Computed values

According to transition-state theory on r2SCAN+rVV10, the etch step (*Si)(*SiH)2SiCl + HCl(g) → (*Si)(*SiH)SiCl2 + *SiH2 (HCl breaking the Si-Si chain bond) on H/Si(110) at a coverage of one H on every top-layer Si atom (A_cell = 1.25 nm²) (remark: this method missed its lab check on barriers) has a log₁₀[r(1 Torr, 25 °C)/s⁻¹] for reaction from the gas phase (r per free site) of -27.8, a log₁₀[r(1 Torr, 250 °C)/s⁻¹] for reaction from the gas phase (r per free site) of -14.6, a log₁₀[r(1 Torr, 600 °C)/s⁻¹] for reaction from the gas phase (r per free site) of -7.4, a log10 of the rate constant in s⁻¹ for passage from the adsorbed state through the TS at 25 °C of -21.5 and a log10 of the rate constant in s⁻¹ for passage from the adsorbed state through the TS at 250 °C of -7.2.
At the transition-state theory on r2SCAN+rVV10 level, the etch step (*O)SiF3 + HF(g) → *OH + SiF4(g) (HF breaking the last Si-O back bond; once the site has reacted with 2 HF) on a-SiO2 with 4.1 OH/nm² (initial bond lengths at one Si site: Si–F 1.57, 1.57, 1.57 Å, Si–O 1.59 Å, cell area 1.45 nm²) (remark: this method missed its lab check on barriers; one patch of a glass that a learned potential made; one site of one small amorphous model; the surface is metastable, as it has a lower form) shows a log10 of the rate of passing over the activation barrier in s⁻¹ per available site, gas reactant at 1 Torr, 250 °C of -3.0, a log10 of the rate of passing over the activation barrier in s⁻¹ per available site, gas reactant at 1 Torr, 600 °C of -0.9, a lg(k/s⁻¹) at 25 °C, reactant already adsorbed of -9.8, a lg(k/s⁻¹) at 250 °C, reactant already adsorbed of -0.3 and a lg(k/s⁻¹) at 600 °C, reactant already adsorbed of 4.8.